DFT results

compound	case	method	remark	log10 of the fractional coverage of physisorbed or chemisorbed intact molecules in equilibrium with the gas at 250 °C, not counting reactions
hydroxylated m-HfO2(-111) (2.3 terminal OH/nm², 2.3 bridging OH/nm²)	HfCl4 adsorbed on a full inhibitor layer of aniline (bound by aniline + OH* → C6H6N* + H2O; 4.6 per nm²), less one molecule per cell,, 1.31 nm² surface unit cell, gas-phase pressure of 10 Pa	transition-state theory on HSE06-D3(BJ)//r2SCAN+rVV10	not checked against measurements; with estimated vibrations	-7.6